First-principles data

formula & system & theory & remark & result \\
\hline
amorphous oxide with a metal composition of In:Ga:Zn = 1:4:1 & O atom (bonded to 1 In and 2 Ga; 3.05 Å from the defect) at interstitial H (charge +1; as a hydroxyl; nearest metals Ga at 2.3 Å, Ga at 2.4 Å, Zn at 2.5 Å, Zn at 2.6 Å and Ga at 3.1 Å) & HSE06 on r2SCAN geometries & such values missed their lab check; a learned potential made the glass & ¹⁷O QCC (C_Q) 5.88 MHz \\
amorphous indium zinc oxide with an atomic In:Zn ratio of 1:2 & O atom (neighbours Zn at 1.92 Å (which has 3 O), In at 2.10 Å (5 O), Zn at 2.11 Å (5 O), In at 2.19 Å (5 O); 2.94 Å from the defect) at an O vacancy holding one H (charge +1; as H on metal; the missing O was bonded to 1 In and 3 Zn; nearest metals Zn at 1.9 Å, Zn at 1.9 Å, In at 2.4 Å, Zn at 2.8 Å and In at 3.0 Å) & r²SCAN & such values missed their lab check; a learned potential made the glass; includes a lasting rearrangement of the glass & ¹⁷O QCC (C_Q) 1.20 MHz; EFG asymmetry parameter η 0.82 \\
amorphous oxide with a metal composition of In:Ga:Zn = 1:3:2 & O atom (bonded to 1 In, 1 Ga and 2 Zn at 1.87 to 2.32 Å), defect-free, quenched sample 8 & HSE06 on r2SCAN geometries & such values missed their lab check; a learned potential made the glass; the sign means little, as η is near 1 & ¹⁷O QCC (C_Q) -2.14 MHz \\
amorphous indium gallium oxide with an atomic In:Ga ratio of 1:1 & O atom (bonded to 1 In and 2 Ga at 1.85 to 2.29 Å), defect-free, quenched sample 5 & HSE06 on r2SCAN geometries & such values missed their lab check; a learned potential made the glass & ¹⁷O QCC (C_Q) 5.78 MHz \\